compound, case, theory, remark, reaction barrier measured from the adsorbed reactant [eV]
reaction Al(CH3CH(CH2)CH3)(iPr-amd)* → Al(iPr-amd)* + CH3CH(CH2)CH3* on Al/Ni-terminated NiAl(110), "iPr-amd: N,N'-diisopropylacetamidinate", optB88-vdW//rev-vdW-DF2, the same calculation in rev-vdW-DF2 missed its lab check, 0.74
reaction CH3NCH* → CH3N* + CH* on Si/Ti-terminated C54-TiSi2(131) (axes a < b < c), -, optB88-vdW//rev-vdW-DF2, the same calculation in rev-vdW-DF2 missed its lab check; the surface itself rearranges, 1.17